Crystal, Space group, Theory, Resistivity times mean free path along worst axis [×10⁻¹⁶ Ω m²]
Al5Pd6Sc, "Cmmm, No. 65", DFT (r2SCAN), 13.1
Ca2Sc2Bi2P, I4/mmm, r2SCAN+rVV10, 172
CrTi, "P6_3/mmc, No. 194", DFT (r2SCAN), 94.4
InPdBa4, "P2_1/m, No. 11", DFT (r2SCAN), 47.0